Computed values

HSE06 predicts that AuRbCsSb (space group P21/m) has a computed band gap of 1.51 eV.